Simulation summary

HISS run on Co₄Au (space group I4/m, no. 87), ferromagnetic (001) planes stacked antiferromagnetically finished: total magnetic moment per atom = 0.00 μ_B/atom
EAM (force field) run on Ti₂CoCuAl₄ (space group R3̄m, no. 166), biaxially strained by -1% in the (112̄0) plane finished: elastic strain energy = 0.819 meV per atom, mean in-plane stress (negative in compression) = -0.800 GPa
HSE06 run on ZrSc₂Ti₃Sn₃ (space group Amm2, no. 38) finished: theoretical E_gap = 0.00 eV
rMGGAC run on Ga2Al4P3Sb3 (space group P-4m2), -3.6% biaxial strain in the (001) plane, other dimensions held finished: electron effective mass m* = 0.28 m₀
r2SCAN run on SnGe₃Si₁₀ (space group R3m, no. 160), biaxially strained by +1% in the (0001) plane finished: cell parameter a = 3.966 Å, unit cell dimension c = 67.43 Å, mass per unit volume = 3.349 g cm⁻³, average nearest-neighbor distance = 2.393 Å, minimum first-shell distance around Ge = 2.382 Å, longest Ge–neighbour distance in the first coordination sphere = 2.535 Å
PET-OMat-S (machine-learned potential) run on CoPt₂Cu₂Al (space group Fmm2, no. 42) finished: lowest zone-center optical phonon frequency (negative if imaginary) = -103.6 cm⁻¹
rVV10 run on C₁₀H₂F₂O₂S₂ (space group C2/c, no. 15) finished: volume = 12.8 Å^3/atom
rMS-RPBEl run on UNi2Al3 (space group P6/mmm) (remark: not the ground state) finished: total magnetic moment per atom = 0.30 μ_B/atom
HSE06+D3 run on Xe (space group P6₃/mmc, no. 194), at a pressure of 4 GPa finished: volume = 43.0 Å^3/atom
evGW@r²SCAN run on Ba₃Ga₃Si₂SbO₁₄ (space group P321, no. 150) finished: theoretical E_gap = 6.75 eV
PBEsol run on Sc₄CoAg₃ (space group P4/mmm, no. 123) finished: total magnetic moment per atom = 0.05 μ_B/atom
r2SCAN run on post-perovskite MgGeO3 (space group Cmcm) finished: hole effective mass mh* harmonically averaged over directions = 1.664 m₀
rVV10 run on PbZnTe2 (space group R3m) (remark: without LO-TO splitting) finished: top zone-centre optical mode = 189 cm⁻¹
GFN1-xTB (tight binding) run on Al₄P₃Bi (space group I4̄2m, no. 121), at the lattice parameters of Ga₄P₃Bi finished: elastic tensor component C44 = 31.78 GPa, Poisson's ratio (Voigt–Reuss–Hill average) = 0.273, longitudinal wave speed cL in a polycrystal = 4.924 km/s, transverse elastic wave velocity in the polycrystal = 2.753 km/s, Debye temperature from elastic constants = 309.1 K
PBEsol run on BiGaSeO6 (space group P312) finished: lowest zone-center optical phonon frequency (negative if imaginary) = 102.1 cm⁻¹, average electronic part of the relative permittivity = 5.664, directionally averaged long-wavelength refractive index = 2.380
PBEsol run on PbCdSeTe (space group P4̄m2, no. 115) finished: lowest zone-center optical phonon frequency (negative if imaginary) = -27.73 cm⁻¹
PBEsol+DMFT run on NiPdZn₁₀ (space group Imm2, no. 44), +2.25% axial strain along [010] at fixed cross-section finished: theoretical E_gap = 0.00 eV
GW (G₀W₀@HSE06) run on ordered In₀.₅Al₀.₅N (space group P3m1, no. 156) finished: theoretical E_gap = 2.55 eV; vs measured: In0.5Al0.5N (alloy, wurtzite, P63mc): optical gap 2.56 eV (film, sputtered on sapphire, degenerate n-type 10^20-10^21 cm-3, Burstein-Moss shifted)
HSE06 run on ordered YTa₀.₇₅Nb₀.₂₅O₄ (space group C2, no. 5), at the lattice parameters of Sc₄Ta₃NbO₁₆ finished: theoretical direct band gap = 5.005 eV
SCAN run on Ag₂GeS₂Te (space group Imm2, no. 44) finished: theoretical direct band gap = 0.301 eV
r2SCAN run on WMoS3Se, sheet, -1% uniaxial strain in its plane, at right angles to a shortest lattice vector finished: elastic strain energy = 1.265 meV per atom, 2D uniaxial stress σ (positive in tension) = -1.368 N/m
rev-vdW-DF2 run on MoSeTe (space group P6₃mc, no. 186) finished: formation energy per atom = -0.45 eV/atom
HSE06 run on Li₈TiSnO₈ (space group Amm2, no. 38) finished: volume = 10.2 Å^3/atom
LDA run on Li₃PrBi₂ (space group P3̄m1, no. 164) finished: density of states N(E) averaged over approximately EF ± 0.2 eV = 2.785 states/eV per atom, degree of spin polarisation around EF = 95.00 %, maximum spin magnetic moment on a single atom = 2.480 μ_B